Formula & Space group & Method & Calculated band gap [eV] \\
\hline
Ba4 N8 Pu1 Th3 & #166 & HSE & 0.6 \\
Li3 Pb2 Se6 U1 & #12 & r²SCAN+rVV10 & 1.1 \\
Ba2MgPd2Al & Ibam & r²SCAN+rVV10 & 0.0 \\
Zn2SeS & R3m & HSE & 2.6 \\